DFT results

wurtzite gallium nitride [P63mc], Cu at the Ga position, charge -2 by r2SCAN (remark: such values missed their lab check, which had only other elements) => mean initial-state Ga 2p binding energy shift of 5 atoms at 3.1 Å from the defect centre, relative to the pristine crystal -0.93 eV, mean initial-state Ga 2p binding energy shift of 6 atoms at 3.2 Å from the defect centre, relative to the pristine crystal -0.94 eV